Simulation summary

Within r2SCAN+rVV10, an isolated slab with 4 metal-atom layers built from bulk ferroelectric Pca21 Hf0.5Zr0.5O2 in the (101) orientation (P along c, Hf and Zr ordered on alternate planes, 1×2 in-plane supercell, transfer of 1 O²⁻ per 74 Å² from the negative side to the positive side) (remark: not checked against measurements; it may have no barrier to the lower form; only metastable) is found to have a projection of the mid-slab polar displacement onto its bulk direction, normalized by the bulk magnitude of 106 %, a magnitude of the in-plane cation off-centering relative to the anions at the slab center of 0.216 Å and a polar displacement Δz (cation minus anion) in the central layers of the slab, toward the positive surface of 0.221 Å.
Within r2SCAN+rVV10, an isolated slab with 6 metal-atom layers built from bulk ferroelectric Pca21 HfO2 in the (011) orientation (polar axis [001], adsorbed species: OH⁻ (positive face) and H⁺ (negative face), 1 each per 37 Å²) (remark: not checked against measurements) is found to have a projection of the mid-slab polar displacement onto its bulk direction, normalized by the bulk magnitude of 108 %, a magnitude of the in-plane cation off-centering relative to the anions at the slab center of 0.222 Å and a polar displacement Δz (cation minus anion) in the central layers of the slab, toward the positive surface of 0.217 Å.
Within r2SCAN+rVV10, a free-standing (111) film of 5 cation layers cut from polar orthorhombic (Pca21) ZrO2 (polar axis c, with 5 H2O taken up on each face per 46 Å² cell) (remark: not checked against measurements) is found to have a projection of the mid-slab polar displacement onto its bulk direction, normalized by the bulk magnitude of 70 %, a magnitude of the in-plane cation off-centering relative to the anions at the slab center of 0.205 Å and a polar displacement Δz (cation minus anion) in the central layers of the slab, toward the positive surface of 0.062 Å.
free-standing wz-AlN(11-20) (bulk space group P6_3mc, thickness of 10 cation layers) (clean film held at -2% biaxial lattice strain) was studied in r2SCAN+rVV10 (remark: not checked against measurements), where its projection of the mid-slab polar displacement onto its bulk direction, normalized by the bulk magnitude equals 100 %, its magnitude of the in-plane cation off-centering relative to the anions at the slab center equals 0.557 Å and its absolute value of the out-of-plane polar displacement u_OOP (cations relative to anions, slab centre) equals 0.000 Å.
Within r2SCAN+rVV10, free-standing wz-ZnO(10-10) (bulk space group P6_3mc, thickness of 6 cation layers) (uncovered surfaces) (remark: not checked against measurements) is found to have a projection of the mid-slab polar displacement onto its bulk direction, normalized by the bulk magnitude of 101 %, a magnitude of the in-plane cation off-centering relative to the anions at the slab center of 0.629 Å and an absolute value of the out-of-plane polar displacement u_OOP (cations relative to anions, slab centre) of 0.001 Å.
a free-standing (10-10) film of 6 cation layers cut from wurtzite (P63mc) GaN (2×1 cell, with 2 HCl taken up on each face per 33 Å² cell) was studied in r2SCAN+rVV10 (remark: not checked against measurements), where its projection of the mid-slab polar displacement onto its bulk direction, normalized by the bulk magnitude equals 100 %, its magnitude of the in-plane cation off-centering relative to the anions at the slab center equals 0.641 Å and its absolute value of the out-of-plane polar displacement u_OOP (cations relative to anions, slab centre) equals 0.000 Å.